DFT results

PBEsol on rescaled r2SCAN geometries gives a free-standing (111) slab, 1.23 nm thick, of cubic CoSi2 (cobalt disilicide) (Fm-3m, #225) (12 atomic layers, both faces Si-terminated and cut 0.77 Å above the next Co layer, with 8.2 O atoms/nm² adsorbed in an ordered layer on the top face, 300 K, current along [1-21]) (remark: not checked against measurements) a ballistic-limit G/W of 11.1 G₀/nm, a ballistic electrical conductance divided by cross-section area of 0.699 ×10¹⁵ S/m², a ballistic G/A as a fraction of the bulk value of 0.854, a fraction of bulk conductivity at the same constant scattering time of 0.580 and a ballistic conductance relative to the clean film along the same crystal direction of 0.818.
r²SCAN gives a free-standing (110) slab, 0.72 nm thick, of cubic Al3Sc (scandium trialuminide) (Pm-3m, #221) (5 atomic layers, both faces Al-terminated, with 4.2 H atoms/nm² adsorbed in an ordered layer on the top face, 300 K, current along [1-10]) (remark: not checked against measurements) a ballistic-limit G/W of 5.13 G₀/nm, a ballistic electrical conductance divided by cross-section area of 0.550 ×10¹⁵ S/m², a ballistic G/A as a fraction of the bulk value of 0.962, a fraction of bulk conductivity at the same constant scattering time of 0.673 and a ballistic conductance relative to the clean film along the same crystal direction of 0.843.
r²SCAN predicts that a free-standing (100) slab, 0.77 nm thick, of cubic Ir (iridium) (Fm-3m, #225) (4 atomic layers, with 6.7 F atoms/nm² adsorbed in an ordered layer on the top face, 300 K, current along [001]) (remark: not checked against measurements) has a ballistic conductance per width G/W at -0.2 eV relative to the Fermi level of 15.4 G₀/nm, a ballistic conductance per width G/W at -0.1 eV relative to the Fermi level of 15.5 G₀/nm, a ballistic conductance per width G/W at +0.1 eV relative to the Fermi level of 15.0 G₀/nm and a ballistic conductance per width G/W at +0.2 eV relative to the Fermi level of 13.4 G₀/nm.
PBEsol on rescaled r2SCAN geometries predicts that a free-standing (010) slab, 1.17 nm thick, of orthorhombic NiSi (nickel monosilicide) (Pnma, #62) (7 atomic layers, 300 K, current along [100]) (remark: not checked against measurements) has a ballistic-limit G/W of 9.02 G₀/nm, a ballistic electrical conductance divided by cross-section area of 0.600 ×10¹⁵ S/m², a ballistic G/A as a fraction of the bulk value of 0.917 and a fraction of bulk conductivity at the same constant scattering time of 0.652.
PBEsol on rescaled r2SCAN geometries predicts that a free-standing (110) slab, 0.91 nm thick, of tetragonal WSi2 (tungsten disilicide) (I4/mmm, #139) (4 atomic layers, 300 K, current along [1-1-1]) (remark: not checked against measurements) has a ballistic conductance per width G/W at -0.2 eV relative to the Fermi level of 9.49 G₀/nm, a ballistic conductance per width G/W at -0.1 eV relative to the Fermi level of 8.15 G₀/nm, a ballistic conductance per width G/W at +0.1 eV relative to the Fermi level of 5.38 G₀/nm and a ballistic conductance per width G/W at +0.2 eV relative to the Fermi level of 5.51 G₀/nm.
r²SCAN gives a free-standing 0.68 nm thick (110) film of MoSi2 (I4/mmm) (3 atomic layers, with 5.6 O atoms/nm² adsorbed in an ordered layer on the top face, 300 K, current along [1-10]) (remark: not checked against measurements) a ballistic-limit G/W of 3.61 G₀/nm, a ballistic electrical conductance divided by cross-section area of 0.412 ×10¹⁵ S/m², a ballistic G/A as a fraction of the bulk value of 3.66, a fraction of bulk conductivity at the same constant scattering time of 2.30 and a ballistic conductance relative to the clean film along the same crystal direction of 0.631.
PBEsol + non-self-consistent spin-orbit coupling on rescaled r2SCAN geometries gives a free-standing 0.4 nm thick (010) film of Ru2Si (Pnma) (2 atomic layers, 300 K, current along [100]) (remark: not checked against measurements; very sensitive to the Fermi level) a ballistic conductance per width G/W at -0.2 eV relative to the Fermi level of 4.24 G₀/nm, a ballistic conductance per width G/W at -0.1 eV relative to the Fermi level of 3.09 G₀/nm, a ballistic conductance per width G/W at +0.1 eV relative to the Fermi level of 3.96 G₀/nm and a ballistic conductance per width G/W at +0.2 eV relative to the Fermi level of 5.06 G₀/nm.
RPBE on rescaled r2SCAN geometries gives a free-standing (0001) slab, 3.02 nm thick, of hexagonal MoP (molybdenum phosphide) (P-6m2, #187) (19 atomic layers, both faces P-terminated, 300 K, current along [11-20]) (remark: not checked against measurements) a ballistic-limit G/W of 21.4 G₀/nm, a ballistic electrical conductance divided by cross-section area of 0.546 ×10¹⁵ S/m², a ballistic G/A as a fraction of the bulk value of 0.903 and a fraction of bulk conductivity at the same constant scattering time of 0.685.
PBEsol + non-self-consistent spin-orbit coupling on rescaled r2SCAN geometries predicts that a free-standing (110) slab, 1.34 nm thick, of cubic Mo (molybdenum) (Im-3m, #229) (6 atomic layers, 300 K, current along [001]) (remark: not checked against measurements) has a ballistic-limit G/W of 24.3 G₀/nm, a ballistic electrical conductance divided by cross-section area of 1.42 ×10¹⁵ S/m², a ballistic G/A as a fraction of the bulk value of 1.09 and a fraction of bulk conductivity at the same constant scattering time of 0.928.
PBEsol + non-self-consistent spin-orbit coupling on rescaled r2SCAN geometries predicts that a free-standing (112) slab, 1.12 nm thick, of tetragonal TaAs (tantalum arsenide) (I41md, #109) (10 atomic layers, unlike faces with the top one Ta-terminated, 300 K, current along [11-1]) (remark: not checked against measurements; functionals differ widely on its moments) has a ballistic-limit G/W of 2.76 G₀/nm, a ballistic electrical conductance divided by cross-section area of 0.191 ×10¹⁵ S/m², a ballistic G/A as a fraction of the bulk value of 8.26 and a fraction of bulk conductivity at the same constant scattering time of 4.26.
RPBE on rescaled r2SCAN geometries predicts that a free-standing (110) slab, 3.05 nm thick, of cubic Nb (niobium) (Im-3m, #229) (13 atomic layers, 300 K, current along [001]) (remark: not checked against measurements) has a ballistic-limit G/W of 67.5 G₀/nm, a ballistic electrical conductance divided by cross-section area of 1.70 ×10¹⁵ S/m², a ballistic G/A as a fraction of the bulk value of 0.900 and a fraction of bulk conductivity at the same constant scattering time of 0.821.
PBEsol + non-self-consistent spin-orbit coupling on rescaled r2SCAN geometries gives a free-standing (100) slab, 0.98 nm thick, of cubic intermetallic PtAl (P213, #198) (8 atomic layers, both faces Al/Pt-terminated and cut 0.92 Å above the next Al/Pt layer, 300 K, current along the less conductive in-plane <100> axis) (remark: not checked against measurements) a ballistic-limit G/W of 4.68 G₀/nm, a ballistic electrical conductance divided by cross-section area of 0.372 ×10¹⁵ S/m², a ballistic G/A as a fraction of the bulk value of 1.88 and a fraction of bulk conductivity at the same constant scattering time of 1.62.
RPBE on rescaled r2SCAN geometries gives a free-standing (001) slab, 1.07 nm thick, of orthorhombic TiSi2 (titanium disilicide) (Fddd, #70) (with a the shortest axis and c the longest, 5 atomic layers, with 5.1 N atoms/nm² adsorbed in an ordered layer on the top face, 300 K, current along [1-10]) (remark: not checked against measurements) a ballistic-limit G/W of 4.81 G₀/nm, a ballistic electrical conductance divided by cross-section area of 0.346 ×10¹⁵ S/m², a ballistic G/A as a fraction of the bulk value of 0.565 and a fraction of bulk conductivity at the same constant scattering time of 0.313.
PBEsol + non-self-consistent spin-orbit coupling on rescaled r2SCAN geometries gives a free-standing 1.09 nm thick (112) film of TaP (I41md) (10 atomic layers, unlike faces with the top one Ta-terminated, 300 K, current along [11-1]) (remark: not checked against measurements; functionals differ widely on its moments) a ballistic conductance per width G/W at -0.2 eV relative to the Fermi level of 3.25 G₀/nm, a ballistic conductance per width G/W at -0.1 eV relative to the Fermi level of 3.17 G₀/nm, a ballistic conductance per width G/W at +0.1 eV relative to the Fermi level of 2.53 G₀/nm and a ballistic conductance per width G/W at +0.2 eV relative to the Fermi level of 2.59 G₀/nm.
PBEsol on rescaled r2SCAN geometries predicts that a free-standing (110) slab, 1.89 nm thick, of cubic RhAl (rhodium aluminide) (Pm-3m, #221) (9 atomic layers, 300 K, current along [001]) (remark: not checked against measurements) has a ballistic-limit G/W of 13.2 G₀/nm, a ballistic electrical conductance divided by cross-section area of 0.541 ×10¹⁵ S/m², a ballistic G/A as a fraction of the bulk value of 1.12 and a fraction of bulk conductivity at the same constant scattering time of 0.911.
r²SCAN predicts that a free-standing (0001) slab, 0.85 nm thick, of hexagonal Ru (ruthenium) (P63/mmc, #194) (4 atomic layers, 300 K, current along [1-100]) (remark: not checked against measurements) has a ballistic-limit G/W of 20.0 G₀/nm, a ballistic electrical conductance divided by cross-section area of 1.82 ×10¹⁵ S/m², a ballistic G/A as a fraction of the bulk value of 1.29 and a fraction of bulk conductivity at the same constant scattering time of 0.974.